DFT results

compound & space group & functional & average phonon frequency of the Ba atoms [cm-1] & average phonon frequency of the Ge atoms [cm-1] & average phonon frequency of the O atoms [cm-1] \\
\hline
Ba$_{3}$GeO$_{5}$ & P4/ncc, No. 130 & DFT-r2SCAN & 99 & 297 & 352 \\